DFT results

| Compound | Space group | Case | Method | Remark | Result |
|---|---|---|---|---|---|
| CH3CHCH2 adsorbed on Si-terminated tetragonal MoSi2(112) | - | - | detailed balance with unit sticking on optB88-vdW//rev-vdW-DF2 | the same calculation in rev-vdW-DF2 missed its lab check on binding energies | log₁₀ of the desorption rate coefficient in s⁻¹ at 200 °C 5.2; log₁₀ of the desorption rate coefficient in s⁻¹ at 300 °C 7.4; log₁₀ of the desorption rate coefficient in s⁻¹ at 400 °C 8.9 |
| rhombohedral perovskite LAO | - | titanium at an interstitial site (Ti_i) | DD-RSH-CAM | a lower state may be missing; a further charge may be stable; this method missed its lab check | lowest stable defect charge state 0.00 e |
| quartz (silica) | P3_221 | boron-hydrogen pair (B_Si–H_i), charge -1, spin 1/2, about C1 symmetry, nucleus: O with 2 Si at 1.61 Å, 2.43 Å from the atom with the most spin | r2SCAN on HSE06 geometries | this charge is never the stable one | electric quadrupole interaction constant eQV_zz/h of O-17 -5.21 MHz; spin density integrated over the atom's Voronoi cell 0.021 electrons |
| gaseous WEtF5 | - | name: ethylpentafluorotungsten | r2SCAN-D4//ωB97X-D3(BJ) | not checked against measurements | IE_v 10.66 eV; ionization energy (adiabatic) 9.39 eV; electron affinity at the fixed neutral geometry 1.86 eV; adiabatic electron affinity 2.38 eV; vertical photodetachment energy of the anion 2.90 eV |
| titanium monosilicide (TiSi) | Pnma | nitrogen at an interstitial site (N_i), energetically preferred site, N with 4 Ti and 2 Si neighbors | r2SCAN meta-GGA | rough, from a coarse k-mesh | relaxation volume ΔV_rel 5.6 Å^3 |
| (2×1)-reconstructed Si(100) surface with each dimer atom capped by one F | - | surface F atom (bonded to Si, and to Al of the adsorbate; level with the adsorbate-free surface's top heavy atom) beside reacted AlCl3 (split into AlCl2F (with F from the slab, on F) and Cl (on Si)), areal coverage of 0.85 per square nanometer | HSE06 ΔSCF on r2SCAN+rVV10 geometries | its lab check passed, but had no case like this; other products may be lower | binding energy Eb of the fluorine 1s level with respect to the vacuum level of the surface without adsorbates (calibrated to one measured line) 693.16 eV |
| molybdenum (Mo) | Im-3m | platinum replacing molybdenum at the pure screw (1/2)⟨111⟩ dislocation, dislocation with b = 1/2⟨111⟩ lying along ⟨111⟩, defect–image distance 8.1 Å along the line | RPBE on PBEsol geometries | the same calculation in r2SCAN missed its lab check in other metals | Eb to the dislocation, positive if attractive 1.01 eV |
| Ga dangling bond (backed by three N) with added H near the interface of SiO2 on the polar faces of GaN | - | 0.7 Å deep in GaN, interface 1, Ga-face (0001) GaN/SiO2 | TASK | one site in one model; a metastable level in HSE06; a lower structure may be missing; the passivant doesn't stay bonded at the defect; the defect moves or rebonds away from this site; its depth differs with its charge; the same calculation in HSE06 missed its lab check | E(+2/+1) − EV, with EV of GaN 2.01 eV |
| amorphous InGaZnO4 of low density (5.24 g/cm³) | - | O atom (bonded to 2 In and 2 Zn at 1.90 to 2.23 Å), defect-free, quenched sample 5 | LAK on r2SCAN geometries | such values missed their lab check; a learned potential made the glass | C_Q(¹⁷O) 3.96 MHz |
| perovskite PbZrO3 | - | stress-free, space group R3c, pseudocubic axes a ≤ b ≤ c | PBEsol on r2SCAN+rVV10 geometries | not checked against measurements | avg. Pb Born effective charge (BEC, aa component) 3.48 e; site-averaged b-axis Born effective charge of lead 3.48 e; mean Pb Born charge Z* parallel to the c axis 3.47 e; avg. Zr Born effective charge (BEC, aa component) 5.80 e; site-averaged b-axis Born effective charge of zirconium 5.80 e; mean Zr Born charge Z* parallel to the c axis 5.80 e |
| gas-phase reaction Ta(allyl)Cl4 → TaCl4 + allyl | - | - | ωB97M(2)//PBE0-D3(BJ) | not checked against measurements | bond strength as the dissociation enthalpy at T = 298 K 194.2 kJ mol⁻¹ |
| WO2Cl2_ads + AlH3_ads → AlH3Cl_ads + WO2Cl_ads over W(110) | - | - | r2SCAN+rVV10//rev-vdW-DF2 | the same calculation in rev-vdW-DF2 missed its lab check; a pose with a barely broken bond is lower | E_act vs. separately adsorbed reactants 1.18 eV |
| amorphous Si46N32C26H28 (SiCN:H, [H] = 21 at.%) | - | reaction Si-C + HF → Si-F + H-C of one molecule with one Si-C bond, at a 1.91 Å scissile bond chosen as representative, where the attacked silicon has 2 N and 2 C ligands and the leaving carbon binds 4 Si, its other bonds at 98°, 118° and 137° to this one | r2SCAN+rVV10 | barely checked against measurements; the glass is a bond-switching model; this glass's gap and easiest reactions may be those of defects; probably about 0.2 eV too low, to judge by coupled cluster on molecules | E(TS) − E(free molecule) − E(empty glass) 0.78 eV; energy barrier relative to the most stable pre-reaction complex at the bond 0.58 eV |
| wurtzite-structure GaN with 33.3% of its cation sites occupied by La | - | (0001) thin film under +3% biaxial strain, one quasirandom Ga32La16N48 supercell | r2SCAN+rVV10 | not checked against measurements | low-frequency dielectric constant for E ⊥ c, clamped cell 18.84; static dielectric constant parallel to c at constant strain, ε∥^S 20.85 |
| β-silicon carbide | - | carbon–silicon divacancy (V_C–V_Si), 3C polytype, charge -1, spin 1/2, about Cs symmetry, nucleus: Si with 4 C at 1.83 to 1.91 Å, 1.83 Å from the atom with the most spin | DD-PBE0 on HSE06 geometries | the isotropic part lacks core polarization | Fermi-contact hyperfine coupling a for silicon-29 26.3 MHz; axial component b of the ²⁹Si hyperfine tensor (A∥ = a + 2b) 0.52 MHz |
| gas-phase dissociation GaEtCl2⁺ → GaEtCl + Cl⁺ | - | - | ωB97M-V//ωB97X-D3(BJ) | not checked against measurements | 0 K dissociation energy 7.65 eV |
| abstraction reaction Al(CH3)2Cl + CH3 → Al(CH3)2 + CH3Cl in the gas phase | - | - | transition-state theory with Eckart tunneling on PBE0-D3(BJ)//ωB97X-D3(BJ) | - | log10 of the high-pressure-limit rate constant (cm³ molecule⁻¹ s⁻¹) at 100 °C -31.2; log10 of the high-pressure-limit rate constant (cm³ molecule⁻¹ s⁻¹) at 200 °C -27.3; log10 of the high-pressure-limit rate constant (cm³ molecule⁻¹ s⁻¹) at 300 °C -24.7; log10 of the high-pressure-limit rate constant (cm³ molecule⁻¹ s⁻¹) at 400 °C -22.9 |
| gaseous RuO3F⁻ | - | anion of: fluorotrioxoruthenium | ωB97M-V//ωB97X-D3(BJ) | - | lowest-energy spin multiplicity 3 |
| a-In–Ga–Zn–O with cation ratio In:Ga:Zn = 4:2:3 | - | In atom (bonded to 6 O; to 5 O without the defect; 3.93 Å from the defect) at interstitial H (charge -1; as H on metal; nearest metals In at 1.9 Å, In at 1.9 Å, Zn at 3.5 Å, Zn at 3.5 Å and In at 3.6 Å) | LAK on r2SCAN geometries | such values missed their lab check, which had only other elements; a learned potential made the glass; usually not the lowest form at this charge; includes a lasting rearrangement of the glass; the sign means little, as η is near 1 | ¹¹⁵In C_Q -95 MHz |
| hydrogenated amorphous silicon nitride (SiN:H) with 20% H (modelled as Si44N62H26) | - | reaction Si-N + NH3 → Si-NH2 + H-N of one molecule with one Si-N bond, at one 1.79 Å bond picked for a low transition state and for a low product, with the attacked Si bonded to 1 H and 3 N, and the leaving N to 1 H and 2 Si at angles of 109° and 136° to the bond | PBE0-D3(BJ) on r2SCAN+rVV10 geometries | the same calculation in r2SCAN+rVV10 missed its lab check on reaction energies; the glass is a bond-switching model; includes a lasting rearrangement of the glass | E(product) − E(empty glass) − E(free molecule) -1.16 eV |
| AlN(0001) with three NH2 and one NH3 per four surface Al atoms | - | reaction Mo(C6H6)2 → Mo(C6H6)* + C6H6, lateral cell area 1.00 nm², under 10 Pa of gas | transition-state theory on HSE06-D3(BJ)//r2SCAN+rVV10 | r2SCAN+rVV10 missed its lab check on sticking probabilities; a lower path may exist; a structure isn't fully relaxed; an upper limit; from a constrained structure, not a true saddle; its electronic state is in doubt; the polar slab has an unscreened field; with estimated vibrations | log10 of the site-normalized net reaction rate in s⁻¹ at 150 °C, with competing channels neglected -22.2; log10 of the site-normalized net reaction rate in s⁻¹ at 250 °C, with competing channels neglected -18.0; log10 of the site-normalized net reaction rate in s⁻¹ at 350 °C, with competing channels neglected -15.2; log10 of the site-normalized net reaction rate in s⁻¹ at 450 °C, with competing channels neglected -13.1 |
| (0001)-oriented β-Si3N4 with 6.0 NH2 and 6.0 NH surface species per nm² | - | band of the Hf-N stretch of N bonded to two C and Hf (mixed with the torsion of CH3 bonded to N; one mode per cell) at the reacting site after the step N-H* + HfCp(NMe2)3 → N-Hf(C5H5)(NMe2)2* + HNMe2, cell covering 1.5 square nanometres | DFT (PBEsol) | the product may have lower forms | ⟨d⟩ of the stretching bonds 2.076 angstrom |
| cleavage of the Si–N bond of the silicon nitride cluster model Si(NHSiH3)2(NH2)-NH2 by HF in aqueous solution | - | microsolvated by 3 extra waters, 1 mol/L etchant, associative route | ωB97M-V/SMD//B3LYP-D4 | this method missed its lab check; ωB97M-V's Si-N barriers are far below those from measured etch rates | ΔG‡ component at 25 °C from the electronic energy in vacuum 5.6 kJ mol⁻¹; solvation contribution to the Gibbs free energy of activation (implicit solvent, 25 °C) 30.9 kJ mol⁻¹; zero-point energy contribution to the Gibbs free energy of activation at 25 °C -11.7 kJ mol⁻¹; thermal contribution to the activation enthalpy (excluding zero-point energy) at 25 °C 3.4 kJ mol⁻¹; entropic contribution (−TΔS‡) to the Gibbs free energy of activation at 25 °C -9.1 kJ mol⁻¹ |
| amorphous In-Ga-Zn oxide (In:Ga:Zn = 3:1:1) | - | In atom (neighbours O at 2.11, 2.12, 2.15, 2.18 and 2.24 Å; nearest metal Ga at 3.00 Å; 2.11 Å from the defect) at an O vacancy (charge +1; the missing O was bonded to 3 In; nearest metals In at 2.0 Å, In at 2.1 Å, In at 2.3 Å, In at 3.3 Å and Ga at 3.6 Å) | r2SCAN meta-GGA | a learned potential made the glass; it may ionize in a larger cell; this form is never the stable one in HSE06 | s-projected atomic spin population (PAW sphere) 0.036 electrons; α minus β p-electron population in the atom's PAW sphere 0.026 electrons; nd↑ − nd↓ in the atom's PAW sphere 0.008 electrons |